First-principles data

Compound	System	Method	Remark	Initial-state O 1s binding energy relative to the average for oxygen in the defect-free film [eV]	O 1s binding energy shift without final-state effects, relative to the same atom in the absence of the defect [eV]
amorphous InGaZnO4 (cooled at 270 K/ps)	O atom (bonded to 1 In, 1 Ga and 1 Zn; 3.66 Å from the defect) at interstitial H (charge +1; as a hydroxyl; nearest metals Zn at 2.3 Å, In at 2.6 Å, Ga at 2.6 Å, Zn at 2.7 Å and In at 3.0 Å)	r²SCAN	not checked against measurements; a learned potential made the glass; without the cell's charged background, about 0.2 eV higher per unit of positive charge; with the core hole its sign may differ	-0.52	0.00